Computed values

rhombohedral TiTaNb<sub>2</sub>Mo<sub>4</sub> (R-3m) by MS-PBEl (remark: doubtful: it includes the strain energy of another functional's geometry) => E<sub>form</sub> -0.1 eV atom⁻¹
rhombohedral Mg<sub>3</sub>AlGaO<sub>6</sub> (R3m) by DFT-LDA => E<sub>form</sub> -2.9 eV atom⁻¹